DFT results

Q: What does PBE0-D3(BJ)//ωB97X-D3(BJ) give for the gas-phase dissociative electron attachment e⁻ + CuEt → Cu⁻ + C2H5 (remark: not checked against measurements)?
A: The thermochemical threshold energy at 0 K is 0.96 eV.